Calculated properties

RPBE//rev-vdW-DF2 run on the reaction MoCl4* → MoCl3* + Cl* on Si-terminated Mo3Si(110) precovered with 5.9 I per nm², 1.35 nm² cell finished: transition-state level on the energy profile, with the gas-phase reactant as zero = 1.91 eV
r2SCAN+rVV10 on rescaled rev-vdW-DF2 geometries run on H/Al₃Ti(110) with Al termination, H present as an atomic layer, 10.0 H atoms/nm² (remark: the same calculation in rev-vdW-DF2 missed its lab check on pure metals) finished: mean adsorption energy per H atom relative to gaseous ½ H₂, negative if exothermic = -0.12 eV
r2SCAN meta-GGA run on rhombohedral perovskite lanthanum aluminium oxide, Hᵢ–Ca_La pair, in its lowest form at each charge (remark: rough, as the host's stress is far from linear; the pair may not be bound; not checked against measurements) finished: min eig(Pij), elastic dipole tensor, q = -2, EF − E_VBM = 0 (positive for expansion) = -4.0 eV, second-largest principal value of the elastic dipole tensor Pij at q = -2 with the Fermi level at the valence band edge (positive sign for expansion) = 9.6 eV, elastic dipole tensor, max. principal value (q = -2, EF at VBM, > 0 for expansion) = 11.8 eV
r2SCAN meta-GGA run on tetragonal (P42/nmc) ZrO2 with La on 12.5% of the cation sites and Mo on 6.25% of the cation sites, stress-free, one quasi-random Zr26La4Mo2O64 cell (remark: the same calculation in r2SCAN+rVV10 missed its lab check; the tetragonal cell is distorted, and is tetragonal only on average) finished: mean static dielectric constant at fixed strain = 37.9, lowest principal low-frequency permittivity at constant strain, electronic plus ionic = 23.0, ε2^S (static, ε1^S ≤ ε2^S ≤ ε3^S, principal values) = 41.7, greatest principal value of the static relative permittivity tensor at zero strain change = 49.1
r2SCAN with HSE06 band edges run on Dy₂O₃ (dysprosium sesquioxide) [Ia3̄], point defect Tiᵢ, in the growth that favours it most, with chemical potentials relative to the elements of 0 eV for Ti (remark: a lower state may be missing; the guest's 4f shell is frozen; not checked against measurements) finished: formation energy (charge +2, Fermi level at VBM) = -5.28 eV, formation energy (charge +1, Fermi level at VBM) = -1.27 eV, formation energy (charge 0, Fermi level at VBM) = 3.96 eV, formation energy (charge -2, Fermi level at VBM) = 15.42 eV
BEEF-vdW on rescaled rev-vdW-DF2 geometries run on Sc_Ti point defect 4.2 Å beneath the Al-terminated (110) surface of γ-TiAl, indices of the four-atom cell (remark: the same calculation in rev-vdW-DF2 missed its lab check on pure metals) finished: reaction energy ΔE for host + Sc(s) → Sc-substituted host + Ti(s) = 0.26 eV
rev-vdW-DF2 run on CO adsorbed on Si-terminated HfSi(210) (axes b < c < a) finished: minimum bond length from adsorbed-species carbon to surface hafnium = 2.14 Å, minimum bond length from adsorbed-species oxygen to surface hafnium = 2.30 Å, intra-adsorbate C–O bond length = 1.23 Å
r2SCAN + T-matrix and Boltzmann transport run on diamond-cubic germanium [Fd3̄m], point defect Crᵢ, charge +1, 5 unpaired electrons, no free-carrier scattering, 1e20 defects/cm³ (remark: this method missed its lab check on dopants that give free carriers; leaves out scattering by the defect's spin or reorientation) finished: mean phonon-defect scattering rate τ⁻¹ at a frequency of 0.5 THz = 0.032 ns⁻¹, mean phonon-defect scattering rate τ⁻¹ at a frequency of 1 THz = 0.81 ns⁻¹, mean phonon-defect scattering rate τ⁻¹ at a frequency of 1.5 THz = 19 ns⁻¹, mean phonon-defect scattering rate τ⁻¹ at a frequency of 2 THz = 82 ns⁻¹, mean phonon-defect scattering rate τ⁻¹ at a frequency of 3 THz = 38 ns⁻¹, mean phonon-defect scattering rate τ⁻¹ at a frequency of 4 THz = 100 ns⁻¹
DD-PBE0 on HSE06 geometries run on theta-Al2O3 [C2/m], F on O's site next to Hf on Al's site, charge -1, spin 1/2, on the O site with 3 Al at a mean 1.83 Å and the Al site with 6 O at a mean 1.93 Å, about C1 symmetry, nucleus: O with 3 Al at 1.76 to 1.81 Å, 3.26 Å from the atom with the most spin finished: ¹⁷O A_iso = -44.7 MHz, axial component of the ¹⁷O hyperfine tensor, (A∥ − A_iso)/2 = -6.73 MHz, ¹⁷O nuclear quadrupole coupling e²Qq/h = 3.57 MHz, atomic spin population (Voronoi partitioning) = 0.046 electrons
PBEsol ΔSCF on r2SCAN+rVV10 geometries run on uncovered (110) face of molybdenum, C atom (bonded to 3 H and N; C-N 1.45 Å) of intact adsorbed Mo(NMe2)4, coverage 0.89 per nm² (remark: its lab check passed, but had no case like this; partly dissociated, with a bond stretched by over 18%; the hole is probably overscreened in this small cell; a charge-transfer final state, so the main line may lie higher) finished: BE(C 1s) relative to the Fermi edge with single-line experimental calibration = 286.32 eV
r2SCAN meta-GGA run on hydroxylated monoclinic HfO2(-111), with 2.3 terminal OH and 2.3 bridging OH per nm², then modified (OH replaced by F: 3.1 per nm²), recoil ejection of HfF from the surface, kick along the outward normal to the group HfF as a whole with ligands that it shared with its neighbours, which has 6 Hf-O and 1 F-Hf bonds to the surface and whose Hf lies 2.66 Å below the highest atom, 1.31 nm² cell at 0 K finished: mean hafnium-oxygen bond length to the surface before the kick = 2.15 Å, F–Hf bond length to the surface before the recoil = 2.18 Å, r(Hf–F) within the group, before the kick = 2.04 Å, total QTAIM charge of the group prior to recoil = 1.91 e, Bader partial charge on the recoil hafnium atom before it is kicked = 2.65 e, average QTAIM charge of the Hf atoms directly bonded to it before the impulse = 2.70 e
r2SCAN meta-GGA run on cubic yttrium sesquioxide [Ia3̄], Si_Y–N_O pair, charge 0, C1 symmetry, local vibrational mode: the 4th highest of 4, mainly a stretch of O-Si finished: modal KE fraction (O neighbour, 1.73 Å from defect Si) = 0.33, fraction of the mode's kinetic energy localized on the defect's Si atom = 0.27, squared amplitude of the normalized mass-weighted eigenvector on an O atom close to the defect = 0.09, fraction of the mode's kinetic energy localized on the defect's N atom = 0.04, modal KE fraction (O neighbour, 1.72 Å from defect Si) = 0.04, modal KE fraction (O neighbour, 3.03 Å from defect N) = 0.02
B2GP-PLYP-D3(BJ)//ωB97X-D3(BJ) run on gas-phase dissociative electron attachment e⁻ + IrCp(CO)(NCMe) → IrCp(NCMe)⁻ + CO, NCMe: acetonitrile (remark: not checked against measurements) finished: 0 K thermochemical limit for the reaction = 1.30 eV
G0W0@ωB97X-D3(BJ)//ωB97X-D3(BJ) run on gaseous Cu(hfac), name: (hexafluoroacetylacetonato)copper (remark: not checked against measurements) finished: negative of the energy of occupied level 13 relative to vacuum, counted from the highest, degenerate levels grouped = 16.0 eV, negative of the energy of occupied level 14 relative to vacuum, counted from the highest, degenerate levels grouped = 16.4 eV, negative of the energy of occupied level 15 relative to vacuum, counted from the highest, degenerate levels grouped = 16.9 eV, negative of the energy of occupied level 16 relative to vacuum, counted from the highest, degenerate levels grouped = 17.0 eV, negative of the energy of occupied level 17 relative to vacuum, counted from the highest, degenerate levels grouped = 17.2 eV, negative of the energy of occupied level 18 relative to vacuum, counted from the highest, degenerate levels grouped = 18.3 eV
DFT-LDA run on perovskite-type CaTiO₃ co-doped on the Ca sublattice with 1 Bi and 1 Li per 8 formula units, lowest arrangement found, stress-free, space group Pm, pseudocubic axes a ≤ b ≤ c, single domain at 0 K and fixed strain (remark: the same calculation in r2SCAN+rVV10 missed its lab check; the perovskite cell's tilts and polarity may come from its cation order; the cell is polar, so this may be a frozen ferroelectric's response; r2SCAN+rVV10 overestimates undoped CaTiO3's permittivity) finished: large-signal εr (E ∥ a, ±1 MV/cm) = 113, ΔPa at E = 1 MV/cm = 9.93 μC/cm2, energy-storage density W at E = 1 MV/cm (E ∥ a) = 4.78 J/cm³
LAK ΔSCF on r2SCAN geometries run on amorphous ternary oxide containing gallium and zinc in a mole ratio of 1 to 1, Ga atom (with a share of the trapped electrons; neighbours O at 1.86, 1.93 and 2.02 Å; nearest metal Zn at 2.50 Å; 3.48 Å from the defect) at interstitial H (charge -1; as a hydroxyl; nearest metals Zn at 2.4 Å, Zn at 2.4 Å, Zn at 2.6 Å, Zn at 2.7 Å and Zn at 3.2 Å) (remark: not checked against measurements; a learned potential made the glass; metals trap two of the electrons; includes a lasting rearrangement of the glass; without the cell's charged background, about 0.2 eV higher per unit of positive charge) finished: core-electron binding energy shift ΔCEBE of Ga 2p from the Ga mean in the defect-free film = -0.93 eV
ωB97M-V/SMD//B3LYP-D4 run on second transition state (TS2) for breaking the Si-N bond of the Si3N4 model cluster SiF₃-NHSi(NH₂)₃ with OH⁻(aq), 3 further explicit waters, etchant at 1 mol/L, associative path; at this point: H transfer finished: Si-N Wiberg bond order (bond to the leaving group) = 0.52, q_IAO(central Si) = 1.98 e, partial charge on the leaving nitrogen from intrinsic atomic orbital analysis = -1.06 e
DFT (PBEsol) run on single P atom adsorbed on Rh(110) finished: shortest distance to an Rh atom at the most stable adsorption site = 2.27 Å, height above the topmost atom of the clean surface at the most stable adsorption site = 0.95 Å, q_Bader at the most stable adsorption site = -0.02 e, absolute value of the Hirshfeld-projected spin moment on the adatom, most stable site = 0.00 μ_B
r2SCAN meta-GGA run on alpha-quartz silicon(IV) oxide [P3₂21], Sn_Si–Ga_Si pair, in its lowest form at each charge (remark: not checked against measurements) finished: relaxation volume in charge state 0 = 17.2 Å^3
HSE06 on r2SCAN geometries run on GaAs (gallium monoarsenide) [F4̄3m], substitutional N on the As site at the Ga-core 90° Shockley partial, Burgers vector 1/6⟨112⟩, line along ⟨110⟩, glide plane (111), core structure: glide set, with the double-period reconstruction, one defect per 16.0 Å of line (remark: not checked against measurements) finished: lowest-formation-energy charge state in the dislocation core, EF at midgap = 0.00 e, ground-state charge of the defect in bulk material away from the dislocation, EF at the middle of the band gap = 0.00 e
PBE0-D3(BJ)//ωB97X-D3(BJ) run on gas-phase oxidative addition Rh(EtCp)(CO) + H2O → RhH(EtCp)(OH)(CO) (remark: the same calculation in ωB97M-V missed its lab check on transition metals' reaction enthalpies) finished: enthalpy of reaction at 298 K = -47.5 kJ mol⁻¹
r2SCAN meta-GGA run on amorphous ternary oxide containing indium and gallium in a mole ratio of 2 to 1, O atom (bonded to 1 In and 2 Ga; to 2 In and 2 Ga without the defect; 1.74 Å from the defect) at interstitial H (charge -1; as a hydroxyl; nearest metals In at 2.4 Å, Ga at 2.4 Å, In at 2.6 Å, In at 2.6 Å and In at 3.1 Å) (remark: not checked against measurements; a learned potential made the glass; metals trap two of the electrons, and in HSE06 such forms are almost never as stable as charge +1; includes a lasting rearrangement of the glass; without the cell's charged background, about 0.2 eV higher per unit of positive charge; with the core hole its sign may differ) finished: O 1s BE shift (initial state only) vs. mean O BE of the defect-free film = 0.38 eV, initial-state ΔBE(O 1s) vs. the same atom without the defect = -0.03 eV
collision-limit rate theory on PBE0-D3(BJ)//ωB97X-D3(BJ) run on gas-phase conversion of TiHCl₃ to TiH₂Cl₂ via protonolysis by H₂ with release of HCl (remark: the same calculation in ωB97M-V missed its lab check on rates; no saddle was found, and the real rate may be far lower) finished: upper bound on log10 k_HPL at 100 °C (k in cm³/molecule/s) = -33.7, upper bound on log10 k_HPL at 200 °C (k in cm³/molecule/s) = -28.2, upper bound on log10 k_HPL at 300 °C (k in cm³/molecule/s) = -24.6, upper bound on log10 k_HPL at 400 °C (k in cm³/molecule/s) = -22.1
DD-PBE0 on HSE06 geometries run on monoclinic zirconium(IV) oxide, point defect Os_Zr, charge -3, spin 1/2, about C1 symmetry, nucleus: Zr with 7 O at 2.06 to 2.22 Å, 3.55 Å from the atom with the most spin (remark: not checked against measurements; this charge is never the stable one) finished: quadrupolar coupling constant of ⁹¹Zr = -18.0 MHz
DFT (PBEsol) run on Ta (elemental tantalum) [Im3̄m], In randomly substituted for Ta, 12.0 per 100 lattice sites finished: d_min(In–In) = 2.89 Å, shortest In–Ta distance = 2.80 Å, d_min(Ta–Ta) = 2.68 Å
LAK on r2SCAN geometries run on amorphous InGaZnO4, In atom (bonded to 6 O; 3.77 Å from the defect) at an O vacancy with one H 4.0 Å away (charge -1; as H on metal; the missing O was bonded to 1 In, 1 Ga and 1 Zn; the metals nearest to the vacant site are Ga at 1.4 Å, In at 1.7 Å, Zn at 2.2 Å, Zn at 3.3 Å and In at 3.5 Å) (remark: such values missed their lab check, which had only other elements; a learned potential made the glass; metals trap two of the electrons, and in HSE06 such forms are almost never as stable as charge +1) finished: ¹¹⁵In quadrupolar coupling constant C_Q = -260 MHz
HSE06 hybrid DFT run on interstitial H in a stack of monoclinic HfO₂(010) sandwiched between Mo(110) electrodes, 7.6 Å from the electrode's outer plane at interface 1, in the monoclinic HfO2, 9.4×10¹³ per cm² (remark: one site in one model) finished: defect charge state q at the Fermi level of the electrode = -1 e, defect-induced gain in Bader electrons of the electrode = -0.26, distance from the H atom to its nearest bonded neighbour, Hf = 1.950 Å, Bader charge on H = -0.52 e
optB88-vdW//rev-vdW-DF2 run on the reaction Si3H8* → SiH3SiH2* + SiH3* on Ni/Si-terminated NiSi(111) precovered with 1.9 dmap per nm², 1.54 nm² cell, dmap: 1-dimethylamino-2-propoxide (remark: the same calculation in rev-vdW-DF2 missed its lab check on clean surfaces' barriers; the layer has a lower arrangement that the search missed; getting through the layer probably has a higher barrier; only an estimate, as no saddle converged) finished: Ea of the reverse step, with the products adsorbed apart as the reference = 1.94 eV, transition-state level on the energy profile, with the gas-phase reactant as zero = -0.06 eV
DD-RSH-CAM run on zircon-type hafnium(IV) silicate, point defect Se_O (remark: a charge may not be stable) finished: (2+/+) double donor level above the valence band = 3.00 eV, (2+/+) double donor level below the conduction band = 5.89 eV, (+/0) donor level above the valence band = 3.16 eV, (+/0) donor level below the conduction band = 5.73 eV
r2SCAN meta-GGA run on TaAl₃ (tantalum trialuminide) [I4/mmm], D022 structure, in compression along [110], other stresses relaxed (remark: past the first instability in r2SCAN) finished: E_strain at 26% compressive strain = 2516.8 meV per atom, E_strain at 28% compressive strain = 3134.9 meV per atom, E_strain at 30% compressive strain = 3867.3 meV per atom
HSE06 hybrid DFT run on ZrO₂ (polar orthorhombic, No. 29) doped with Mg and W on 6.25% and 6.25% of the cation sites respectively, stress-free, one quasi-random Zr28Mg2W2O64 cell, single domain, axis 1 the long one and 3 along the polarization as counted from fluorite (remark: not checked against measurements) finished: C11 = 263 GPa, C22 = 369 GPa, C33 = 368 GPa, C23 = 113 GPa, C13 = 63 GPa, C12 = 96 GPa
scalar-relativistic r2SCAN run on an isolated pair of neutral Os and Ir atoms, lowest electronic state found finished: excitation energy from the lowest to the next electron configuration found at 1.8 Å = 0.05 eV, excitation energy from the lowest to the next electron configuration found at 2 Å = 0.39 eV